Simulation summary

DFT-r2SCAN gives Bi substituting for Si (site 6 of 7) in SiGe (P1) (1 in 14) (remark: doubtful) a substitution energy of 1.61 eV.
DFT-r2SCAN gives Cu_Au in ZrAu₂Ga (#225) (substituted fraction x = 1/16) a substitution energy of 0.47 eV.
SevenNet-l3i5 (machine-learned potential) gives Mo_Zr (8-fold site) in Zr₅Si₃N (#193) (substituted fraction x = 1/20) a substitution energy of 0.00 eV.
DFT-PBEsol gives Cu_Ag in LaRhAgGa₂ (#67) (substituted fraction x = 1/6) a substitution energy of -0.26 eV.
PET-OMat-S (machine-learned potential) predicts that Si_Ge (9-fold site) in Sc₃Ni₄Ge₄ (#71) (substituted fraction x = 1/12) has a substitution energy of -0.12 eV.
DFT-HSE06 predicts that Ru_Mo in scheelite-type calcium molybdate (#88) (substituted fraction x = 1/4) (remark: doubtful: it includes the strain energy of another functional's geometry) has a substitution energy of 5.81 eV.
PET-OMat-S (machine-learned potential) gives In_Si in Ba₃Ga₂Si₂ (#12) (substituted fraction x = 1/10) a substitution energy of 0.18 eV.
r2SCAN+SOC predicts that Zr_Ta in Ta₂NbB₆ (#162) (substituted fraction x = 1/6) has a substitution energy of -1.14 eV.
r2SCAN+SOC gives Sb_Si (9-fold site) in La₅Si₃O (#69) (substituted fraction x = 1/12) (remark: doubtful: it includes the strain energy of another functional's geometry) a substitution energy of -0.96 eV.
DFT-HSE06 predicts that Ga_Ge (site 7 of 7) in ordered Ge₃.₅Si₂.₅C (#160) (substituted fraction x = 1/21) has a substitution energy of 0.39 eV.
DFT-r2SCAN gives Co_Ni in LaPdNi₃B (#191) (substituted fraction x = 1/18) a substitution energy of 0.47 eV.
DFT-HSE06 predicts that Au_Ni (site 1 of 2) in Zr₂Ni₂P₃ (#2) (substituted fraction x = 1/8) (remark: doubtful: it includes the strain energy of another functional's geometry) has a substitution energy of 1.89 eV.
MACE-MPA-0 (machine-learned potential) predicts that Pt substituting for Ni in VNi3Se4 (P-43m) (1 in 12) has a substitution energy of 0.32 eV.
MACE-MPA-0 (machine-learned potential) predicts that Ta_V in Sr₂VN₃ (#15) (substituted fraction x = 1/4) has a substitution energy of -0.18 eV.
PET-OMAD-S (machine-learned potential) predicts that Sn substituting for Mg in MgAu3Cu (C2/c) (1 in 6) has a substitution energy of 1.21 eV.
DFT-PBEsol predicts that Bi_Ge (next to 4 Si) in ordered Sn₀.₂₅Si₀.₂₅Ge₀.₅ (#115) (substituted fraction x = 1/16) has a substitution energy of 0.99 eV.
DFT-HSE06 predicts that Y substituting for Sc (site 3 of 3) in Sc5S6 (C2/m) (1 in 15) has a substitution energy of -0.19 eV.
r2SCAN+SOC predicts that Pb_Sn in Rh₇Sn (#225) (substituted fraction x = 1/4) has a substitution energy of 1.45 eV.
rVV10 gives In_Sc in ScSb₃S₆ (#11) (substituted fraction x = 1/4) a substitution energy of 3.98 eV.
DFT-HSE06 predicts that Sb_Sn in ZrSnSe₄ (#82) (substituted fraction x = 1/5) has a substitution energy of 1.25 eV.
DFT-r2SCAN gives Sn_As (site 6 of 6) in InGa₃Al₂As₆ (#1) (substituted fraction x = 1/12) a substitution energy of 2.42 eV.
r2SCAN+SOC gives Cd_Cu (site 4 of 5) in Pt₃AgCu₈ (#47) (substituted fraction x = 1/32) (remark: doubtful: it includes the strain energy of another functional's geometry) a substitution energy of -0.01 eV.
r2SCAN+rVV10 predicts that Si substituting for Ga in YPt4GaAl2 (R-3m) (1 in 4) (remark: doubtful: it includes the strain energy of another functional's geometry) has a substitution energy of 0.12 eV.
DFT-HSE06 predicts that N_O in Nb₆O (#12) (substituted fraction x = 1/4) has a substitution energy of 1.29 eV.
r2SCAN+rVV10+SOC gives Pb_Ge in GeSb₄Se₄ (#164) (substituted fraction x = 1/4) (remark: doubtful: it includes the strain energy of another functional's geometry) a substitution energy of -0.69 eV.
DFT-r2SCAN predicts that Ti_Sc (8-fold site) in Sc₃Zn₂In (#123) (substituted fraction x = 1/12) has a substitution energy of 0.46 eV.
PET-OMAD-S (machine-learned potential) gives Zr_Hf in Hf₂GaN (#166) (substituted fraction x = 1/14) a substitution energy of -0.19 eV.
DFT-HSE06 predicts that Sc_Sb in famatinite-type Cu₃SbSe₄ (substituted fraction x = 1/4) has a substitution energy of -2.44 eV.
r2SCAN+SOC predicts that Bi substituting for Ge (next to 3 Hf and 6 Ru) in HfRuGe (Cc) (1 in 12) (remark: doubtful: it includes the strain energy of another functional's geometry) has a substitution energy of 2.46 eV.
PET-MAD-S 1.6 (machine-learned potential) predicts that Sr substituting for Nb (site 1 of 3) in NbSe2 (P-6m2) (1 in 12) (remark: doubtful: it includes the strain energy of another functional's geometry) has a substitution energy of -0.05 eV.
DFT-r2SCAN predicts that F_N (next to 4 Hf and 2 W) in HfW₃N₂ (#99) (substituted fraction x = 1/8) has a substitution energy of 0.88 eV.
BEEF-vdW predicts that Sn_Te in stannite-type Cu₂ZnGeTe₄ (substituted fraction x = 1/16) (remark: doubtful: it includes the strain energy of another functional's geometry) has a substitution energy of 1.22 eV.